Calculated properties

We ran optB88-vdW on a neutral Sr-on-Mg antisite in SrMg2Ag2Sn2 [R-3m] (28-atom cell, from the pure elements) (remark: doubtful: it includes the strain energy of another functional's geometry) and found that its formation energy E_f is 0.59 eV.
We ran HSE06 on a neutral Lu vacancy in LuTaO4 [P21/c] (48-atom supercell, elemental reference states) and found that its formation energy E_f is 14.79 eV.
We ran LDA on a neutral H interstitial in Zr4N3 [C2/m] (42-atom cell, Zr-rich) (remark: doubtful: it includes the strain energy of another functional's geometry) and found that its formation energy E_f is -0.90 eV.
We ran PET-OMat-S (machine-learned potential) on the neutral C interstitial in Mn7P4 [P-6m2] (P-rich limit, 33-atom supercell) and found that its formation energy E_f is 1.91 eV.
When neutral antisite Sr on the Pt sublattice in Sr6IrPt [P-31c] (32-atom supercell, elemental reference states) is calculated with SCAN+rVV10 (remark: doubtful: it includes the strain energy of another functional's geometry), the formation energy E_f is 3.26 eV.
When neutral antisite Se on the S sublattice (site 3 of 3) in Pb8S7Se [Cmmm] (32-atom supercell, elemental reference states) is calculated with LDA (remark: doubtful: it includes the strain energy of another functional's geometry), the formation energy E_f is 0.18 eV.
When a neutral In vacancy (site 5 of 5) in In5P2As3 [Cm] (30-atom cell, from the pure elements) is calculated with r2SCAN (remark: doubtful), the formation energy E_f is 4.01 eV.
When neutral antisite Zr on the Sn sublattice (site 3 of 4) in ZrSn4S4Se6 [P3m1] (45-atom supercell, elemental reference states) is calculated with r2SCAN+D3(BJ), the formation energy E_f is -2.73 eV.
We ran PET-OMat-S (machine-learned potential) on a neutral Pd vacancy (12-fold site) in Pd7BiAs2 [Fmmm] (30-atom supercell, elemental reference states) (remark: doubtful) and found that its formation energy E_f is 0.73 eV.
When a neutral Ni vacancy (site 1 of 2) in FePdNi6 [P-6m2] (24-atom supercell, elemental reference states) is calculated with BEEF-vdW (remark: doubtful: it includes the strain energy of another functional's geometry), the formation energy E_f is 0.91 eV.
When a neutral Ti vacancy (6-fold site) in BaTi2AlO6 [Cm] (30-atom supercell, elemental reference states) is calculated with r2SCAN (remark: doubtful: the cell, or its vacuum, may be too small for this result), the formation energy E_f is 4.94 eV.
When a neutral S vacancy (next to 4 Pb and 2 Sn) in Pb3SnS4 [P-1] (32-atom cell, from the pure elements) is calculated with PET-OMAD-S (machine-learned potential), the formation energy E_f is 2.01 eV.
When a neutral Mn vacancy in MnAu2 [Pnma] (24-atom cell, Au-rich) is calculated with PBEsol, the formation energy E_f is 0.55 eV.
When neutral antisite Cd on the Al sublattice in CuCdAlS3 [Cm] (36-atom supercell, elemental reference states) is calculated with optPBE-vdW (remark: doubtful: it includes the strain energy of another functional's geometry), the formation energy E_f is 2.20 eV.
When neutral antisite Al on the Nb sublattice in TiAlNb2C4 [P-1] (32-atom supercell, elemental reference states) is calculated with HSE06 (remark: doubtful: it includes the strain energy of another functional's geometry), the formation energy E_f is 2.64 eV.
When a neutral O vacancy (next to 1 Ru) in Sr4RuFeO8 [Cmmm] (28-atom supercell, elemental reference states) is calculated with HSE06 (remark: doubtful: it includes the strain energy of another functional's geometry), the formation energy E_f is 3.86 eV.
We ran r2SCAN on a neutral Ru vacancy in RuCu5 [C2/m] (Ru-rich limit, 30-atom supercell) and found that its formation energy E_f is 0.90 eV.
When a neutral C vacancy in Ge3Si2C [P3m1] (24-atom supercell, elemental reference states) is calculated with LDA (remark: doubtful: it includes the strain energy of another functional's geometry), the formation energy E_f is -2.21 eV.
When a neutral Sb vacancy (site 2 of 2) in ScBiSb2Te6 [Cm] (30-atom supercell, elemental reference states) is calculated with rev-vdW-DF2 (remark: doubtful: it includes the strain energy of another functional's geometry), the formation energy E_f is 1.84 eV.
We ran HSE06 on a neutral Al interstitial in Ga6AlAsSb6 [Imm2] (28-atom supercell, elemental reference states) (remark: doubtful: it includes the strain energy of another functional's geometry) and found that its formation energy E_f is 2.82 eV.
We ran MACE-MPA-0 (machine-learned potential) on a neutral Se-on-Pb antisite (site 2 of 2) in Pb6SSe3Te2 [C2/m] (36-atom cell, from the pure elements) and found that its formation energy E_f is 1.68 eV.
We ran HSE06 on a neutral Pd vacancy (site 1 of 3) in SrPd12 [Immm] (Pd-rich limit, 26-atom supercell) (remark: doubtful: it includes the strain energy of another functional's geometry) and found that its formation energy E_f is 1.23 eV.
We ran r2SCAN on a neutral Hf interstitial in Hf3ZrO8 [P-42m] (24-atom supercell, elemental reference states) and found that its formation energy E_f is 5.06 eV.
We ran r2SCAN+D3(BJ)-ATM on neutral antisite Ge on the Al sublattice in Sr2AlGeAs [P-1] (30-atom supercell, elemental reference states) (remark: doubtful: it includes the strain energy of another functional's geometry) and found that its formation energy E_f is 0.58 eV.